rhombohedral TaHf3Sb4 (R3) by r2SCAN+SOC (remark: doubtful) => ΔE_mix vs. P213 HfSb and P213 TaSb -5.566 meV/atom